Computed values

Task: estimate the r2SCAN result for Li2UTi2Se6 (space group C2/m).
Answer: average net Bader charge per Li atom 0.91 e, average net Bader charge per U atom 1.91 e, average net Bader charge per Ti atom 1.64 e and average net Bader charge per Se atom -1.16 e

Task: estimate the r2SCAN+rVV10 result for C4H2BrIN2 (space group Pnma).
Answer: average net Bader charge per C atom 0.54 e, average net Bader charge per H atom 0.13 e, average net Bader charge per N atom -1.26 e, average net Bader charge per I atom 0.17 e and average net Bader charge per Br atom -0.04 e

Task: estimate the r2SCAN+U result for Sr2NpHfO6 (space group C2/m).
Answer: average net Bader charge per Sr atom 1.62 e, average net Bader charge per Np atom 2.47 e, average net Bader charge per Hf atom 2.68 e and average net Bader charge per O atom -1.40 e

Task: estimate the r2SCAN+rVV10 result for C16H14O2S (space group P-1).
Answer: average net Bader charge per C atom 0.02 e, average net Bader charge per H atom 0.06 e, average net Bader charge per O atom -1.25 e and average net Bader charge per S atom 1.39 e

Q: What does r2SCAN give for NaLiH2 (space group R-3m)?
A: The average net Bader charge per Na atom is 0.81 e, the average net Bader charge per Li atom is 0.89 e and the average net Bader charge per H atom is -0.85 e.

Task: estimate the r2SCAN+rVV10 result for La6AsP3S2 (space group C2/m).
Answer: average net Bader charge per La atom 1.67 e, average net Bader charge per As atom -1.71 e, average net Bader charge per P atom -1.80 e and average net Bader charge per S atom -1.46 e

Task: estimate the r2SCAN result for Ca2C2At (space group C2/c).
Answer: average net Bader charge per Ca atom 1.45 e, average net Bader charge per C atom -1.03 e and average net Bader charge per At atom -0.84 e

Q: What does r2SCAN give for MgAg12Al6 (space group R-3)?
A: The average net Bader charge per Mg atom is 1.58 e, the average net Bader charge per Ag atom is -0.57 e and the average net Bader charge per Al atom is 0.87 e.

Task: estimate the r2SCAN result for Mg3Au2Zn7 (space group R-3m).
Answer: average net Bader charge per Mg atom 1.57 e, average net Bader charge per Au atom -1.05 e and average net Bader charge per Zn atom -0.37 e

Task: estimate the r2SCAN result for Nb5Mo4Ru (space group P4/mmm).
Answer: average net Bader charge per Nb atom 0.70 e, average net Bader charge per Mo atom -0.58 e and average net Bader charge per Ru atom -1.20 e

Q: What does r2SCAN give for NiAgSn6 (space group R-3)?
A: The average net Bader charge per Ni atom is -0.60 e, the average net Bader charge per Ag atom is -0.34 e and the average net Bader charge per Sn atom is 0.16 e.

Q: What does r2SCAN+rVV10 give for metaboric acid (HBO2) (space group P21/c)?
A: The average net Bader charge per H atom is 0.67 e, the average net Bader charge per B atom is 2.44 e and the average net Bader charge per O atom is -1.55 e.

Task: estimate the r2SCAN result for Sr2Pt4SnAs3 (space group P-4m2).
Answer: average net Bader charge per Sr atom 1.44 e, average net Bader charge per Pt atom -0.82 e, average net Bader charge per Sn atom 0.62 e and average net Bader charge per As atom -0.07 e

Task: estimate the r2SCAN+rVV10 result for Cs3La3ZrSe8 (space group R-3m).
Answer: average net Bader charge per Cs atom 0.79 e, average net Bader charge per La atom 1.85 e, average net Bader charge per Zr atom 2.09 e and average net Bader charge per Se atom -1.25 e

Task: estimate the r2SCAN result for Hf3V8Mo (space group P3m1).
Answer: average net Bader charge per Hf atom 1.02 e, average net Bader charge per V atom -0.29 e and average net Bader charge per Mo atom -0.73 e

Task: estimate the r2SCAN result for ZrWRh6 (space group P4/mmm).
Answer: average net Bader charge per Zr atom 1.75 e, average net Bader charge per W atom 1.12 e and average net Bader charge per Rh atom -0.48 e

Task: estimate the r2SCAN result for V2InC (space group R-3m).
Answer: average net Bader charge per V atom 1.20 e, average net Bader charge per In atom -0.53 e and average net Bader charge per C atom -1.86 e

Q: What does r2SCAN+U give for GdNi7O12 (space group Im-3)?
A: The average net Bader charge per Gd atom is 2.20 e, the average net Bader charge per Ni atom is 1.47 e and the average net Bader charge per O atom is -1.04 e.

Task: estimate the r2SCAN result for RhSbS (space group P213).
Answer: average net Bader charge per Rh atom -0.09 e, average net Bader charge per Sb atom 0.77 e and average net Bader charge per S atom -0.69 e

Q: What does r2SCAN give for W2CrAl (space group Immm)?
A: The average net Bader charge per W atom is -0.73 e, the average net Bader charge per Cr atom is 0.17 e and the average net Bader charge per Al atom is 1.29 e.

Q: What does r2SCAN give for La3AlSn2 (space group Pnma)?
A: The average net Bader charge per La atom is 1.25 e, the average net Bader charge per Al atom is -0.03 e and the average net Bader charge per Sn atom is -1.86 e.

Task: estimate the r2SCAN result for Ag5Ge (space group Cmmm).
Answer: average net Bader charge per Ag atom 0.00 e and average net Bader charge per Ge atom 0.00 e

Task: estimate the r2SCAN result for LiGaGeO4 (space group R-3).
Answer: average net Bader charge per Li atom 0.90 e, average net Bader charge per Ga atom 1.96 e, average net Bader charge per Ge atom 2.50 e and average net Bader charge per O atom -1.34 e

Q: What does r2SCAN give for BiTcO4F (space group C2/m)?
A: The average net Bader charge per Bi atom is 2.19 e, the average net Bader charge per Tc atom is 2.41 e, the average net Bader charge per O atom is -0.96 e and the average net Bader charge per F atom is -0.75 e.

Task: estimate the r2SCAN+rVV10 result for C6H10INO2 (space group P-1).
Answer: average net Bader charge per C atom 0.47 e, average net Bader charge per H atom 0.10 e, average net Bader charge per O atom -1.20 e, average net Bader charge per N atom -1.31 e and average net Bader charge per I atom -0.05 e

Q: What does r2SCAN give for Li5ScSn6 (space group P2/m)?
A: The average net Bader charge per Li atom is 0.87 e, the average net Bader charge per Sc atom is 1.40 e and the average net Bader charge per Sn atom is -0.96 e.

Task: estimate the r2SCAN result for barium indate (Ba2In2O5) (space group I-42m).
Answer: average net Bader charge per Ba atom 1.55 e, average net Bader charge per In atom 1.83 e and average net Bader charge per O atom -1.35 e

Q: What does r2SCAN give for La3AgSiSe7 (space group P63)?
A: The average net Bader charge per Ag atom is 0.15 e, the average net Bader charge per La atom is 1.88 e, the average net Bader charge per Si atom is 2.24 e and the average net Bader charge per Se atom is -1.15 e.

Task: estimate the r2SCAN result for LaCeNiSe4 (space group P21/m).
Answer: average net Bader charge per La atom 1.84 e, average net Bader charge per Ce atom 1.78 e, average net Bader charge per Ni atom 0.32 e and average net Bader charge per Se atom -0.99 e

Q: What does r2SCAN+rVV10 give for Mn2CrTiTe6 (space group R3)?
A: The average net Bader charge per Mn atom is 0.95 e, the average net Bader charge per Cr atom is 0.98 e, the average net Bader charge per Ti atom is 1.45 e and the average net Bader charge per Te atom is -0.72 e.

Q: What does r2SCAN+rVV10 give for RbYCu2Sb2 (space group P-3m1)?
A: The average net Bader charge per Rb atom is 0.75 e, the average net Bader charge per Y atom is 1.74 e, the average net Bader charge per Cu atom is -0.29 e and the average net Bader charge per Sb atom is -0.95 e.

Q: What does r2SCAN give for NaZnMoO4(OH) (space group Pnma)?
A: The average net Bader charge per Na atom is 0.91 e, the average net Bader charge per Zn atom is 1.41 e, the average net Bader charge per Mo atom is 2.70 e, the average net Bader charge per O atom is -1.13 e and the average net Bader charge per H atom is 0.62 e.